Computed values

- B1-MgO/B1-BeO (111) superlattice, (m, n) = (4, 2) cation planes, stress σ = 0, SG P21/m, pc axes a ≤ b ≤ c: PBEsol on r2SCAN+rVV10 geometries (remark: not checked against measurements) mean Born effective charge of O along a -1.93 e, mean Born effective charge of O along b -1.93 e, mean Born effective charge of O along c -1.84 e
- anatase TiO2 with 1 La for Ti and 1 interstitial Li in 16 formula units, lowest arrangement found, stress-free, space group P1, the ideal anatase cell's axes a ≤ b: PBEsol on r2SCAN+rVV10 geometries (remark: not checked against measurements) mean Born effective charge of O along a -3.07 e, mean Born effective charge of O along b -3.06 e, mean Born effective charge of O along c -2.73 e, mean Born effective charge of Li along a 0.99 e, mean Born effective charge of Li along b 0.97 e, mean Born effective charge of Li along c 0.93 e
- perovskite-type KTaO3, (111) film, ε_biax = +2%, Cm, pseudocubic axes ordered a ≤ b ≤ c: PBEsol on r2SCAN+rVV10 geometries (remark: not checked against measurements) mean Born effective charge of O along a -3.23 e, mean Born effective charge of O along b -3.23 e, mean Born effective charge of O along c -3.18 e
- Ruddlesden-Popper Sr4Ti3O10 with 1 La for Sr and 1 Sc for Ti in 2 formula units, lowest arrangement found, stress-free, space group P1, the ideal Ruddlesden-Popper cell's axes a ≤ b: PBEsol on r2SCAN+rVV10 geometries (remark: not checked against measurements; the Ruddlesden-Popper cell can't hold tilts that may lower it) mean Born effective charge of O along a -2.96 e, mean Born effective charge of O along b -3.01 e, mean Born effective charge of O along c -2.83 e
- (100)-oriented anatase TiO2/SnO2 superlattice, 2 and 2 cation planes in turn, stress-free, space group Pmna, the ideal anatase cell's axes: PBEsol on r2SCAN+rVV10 geometries (remark: not checked against measurements) mean Born effective charge of O along a -2.52 e, mean Born effective charge of O along b -2.50 e, mean Born effective charge of O along c -2.39 e
- perovskite BaTiO3:La,Al (1 La_Ba + 1 Al_Ti per 8 f.u.), one special quasirandom structure relaxed to zero stress, space group R3m, pseudocubic a ≤ b ≤ c: PBEsol on r2SCAN+rVV10 geometries (remark: not checked against measurements) mean Born effective charge of O along a -3.04 e, mean Born effective charge of O along b -3.04 e, mean Born effective charge of O along c -3.04 e